Computed values

Q: What does PBEsol give for RbNa2CuO2 in No. 139 (on the lattice of CsNa2CuO2)?
A: The mean nearest-neighbor separation is 2.216 Å and the average distance from the Rb site to its 22 nearest neighbors is 3.460 Å.

Q: What does r2SCAN give for CdSn2Se2Te in P3m1 (+3% biaxial strain in the (0001) plane, other dimensions held)?
A: The mean nearest-neighbor separation is 2.945 Å, the minimum first-shell distance around Sn is 2.945 Å and the largest Sn–ligand distance in the first coordination shell is 3.250 Å.

Task: estimate the PBEsol result for BaCuAgGeS3Se in P1 (on the lattice of SrCuAgGeS3Se).
Answer: mean nearest-neighbor separation 2.385 Å and average distance from the Ba site to its 8 nearest neighbors 3.155 Å

Q: What does r2SCAN give for LaCo2Ga2B in No. 123 (+1.12% shear strain between [100] and [001])?
A: The mean nearest-neighbor separation is 2.287 Å, the minimum first-shell distance around Co is 2.004 Å and the largest Co–ligand distance in the first coordination shell is 2.004 Å.

Q: What does r2SCAN give for AgPt5 in No. 123 (on the lattice of AgAl5)?
A: The mean nearest-neighbor separation is 2.796 Å and the average distance from the Pt site to its 12 nearest neighbors is 2.826 Å.

Q: What does HSE06 give for Tl2PtF6 in No. 225 (on the lattice of Cs2PtF6)?
A: The mean nearest-neighbor separation is 2.237 Å and the average distance from the Tl site to its 12 nearest neighbors is 3.262 Å.

Task: estimate the r2SCAN result for ZnNbF6 in P312 (+2.4% biaxial strain in the (0001) plane, other dimensions held).
Answer: mean nearest-neighbor separation 1.998 Å, minimum first-shell distance around Nb 1.991 Å and largest Nb–ligand distance in the first coordination shell 1.991 Å

Q: What does PBEsol give for SrH4O2BrCl in No. 8?
A: The mean nearest-neighbor separation is 1.425 Å, the unit cell dimension b is 9.261 Å, the cell parameter along the c axis is 4.427 Å, the avg. distance from Br to its 2 NNs is 2.254 Å and the avg. distance from Cl to its 2 NNs is 2.166 Å.

Task: estimate the r2SCAN result for TiNbP2 in No. 164 (on the lattice of TiWP2).
Answer: mean nearest-neighbor separation 2.462 Å and average distance from the Nb site to its 6 nearest neighbors 2.503 Å

Q: What does r2SCAN give for Ga7P4As3 in No. 160 (on the lattice of Al7P4As3)?
A: The mean nearest-neighbor separation is 2.388 Å and the average distance from the Ga site to its 4 nearest neighbors is 2.409 Å.

Task: estimate the r2SCAN result for niobium indium carbide in No. 166 (on the lattice of Zr2InC).
Answer: mean nearest-neighbor separation 2.496 Å and average distance from the Nb site to its 3 nearest neighbors 2.234 Å

Q: What does HSE06 give for sodium metaborate in No. 36 (+3% uniaxial strain along [010], other dimensions held)?
A: The mean nearest-neighbor separation is 1.586 Å, the minimum first-shell distance around Na is 2.291 Å and the largest Na–ligand distance in the first coordination shell is 2.409 Å.

Q: What does r2SCAN give for Zr2Cu2GeSiSb2 in P-4m2 (on the lattice of Zr2Cu2GeSiAs2)?
A: The mean nearest-neighbor separation is 2.618 Å and the average distance from the Sb site to its 8 nearest neighbors is 2.672 Å.

Q: What does r2SCAN give for YZn2Al in No. 166 (on the lattice of YPd2Al)?
A: The mean nearest-neighbor separation is 2.716 Å and the average distance from the Zn site to its 10 nearest neighbors is 2.857 Å.

Task: estimate the r2SCAN result for LaTi2Si2C in No. 123 (on the lattice of LaV2Si2C).
Answer: mean nearest-neighbor separation 2.265 Å and average distance from the Ti site to its 2 nearest neighbors 2.038 Å

Q: What does r2SCAN give for Ca3SiO in No. 74 (-3.6% uniaxial strain along [010], other dimensions held)?
A: The mean nearest-neighbor separation is 2.465 Å, the minimum first-shell distance around Ca is 2.277 Å and the largest Ca–ligand distance in the first coordination shell is 2.356 Å.

Task: estimate the r2SCAN result for Ti2MoC in C2/m (on the lattice of Ti2NbC).
Answer: mean nearest-neighbor separation 2.295 Å and average distance from the Mo site to its 10 nearest neighbors 2.948 Å

Q: What does r2SCAN give for Pt2PdSn in Pmmm (on the lattice of Pt2PdAl)?
A: The mean nearest-neighbor separation is 2.714 Å and the average distance from the Sn site to its 12 nearest neighbors is 2.748 Å.

Q: What does r2SCAN give for ZnGa2GeN4 in No. 6 (on the lattice of ZnAl2GeN4)?
A: The mean nearest-neighbor separation is 1.867 Å and the average distance from the Ga site to its 4 nearest neighbors is 1.921 Å.

Task: estimate the HSE06 result for K2Ag2ThS4 in C2/m (+1.6% uniaxial strain along [100], other dimensions held).
Answer: mean nearest-neighbor separation 2.764 Å, minimum first-shell distance around Ag 2.560 Å and largest Ag–ligand distance in the first coordination shell 2.945 Å

Q: What does r2SCAN give for LiTlS in No. 156 (+2.25% shear strain between [0001] and [1-100])?
A: The mean nearest-neighbor separation is 2.569 Å, the minimum first-shell distance around Li is 2.389 Å and the largest Li–ligand distance in the first coordination shell is 2.390 Å.

Task: estimate the r2SCAN result for chalcopyrite cadmium tin diarsenide (-1.5% biaxial strain in the (100) plane, other dimensions held).
Answer: mean nearest-neighbor separation 2.608 Å, minimum first-shell distance around As 2.600 Å and largest As–ligand distance in the first coordination shell 2.630 Å

Task: estimate the r2SCAN result for Be5Pt in No. 216 (+3.38% shear strain between [001] and [110]).
Answer: mean nearest-neighbor separation 2.202 Å, minimum first-shell distance around Be 2.077 Å and largest Be–ligand distance in the first coordination shell 2.625 Å

Q: What does r2SCAN give for Mg4Au4GaSn3 in No. 215 (on the lattice of Mg4Au4Al3Ga)?
A: The mean nearest-neighbor separation is 2.657 Å and the average distance from the Sn site to its 4 nearest neighbors is 2.706 Å.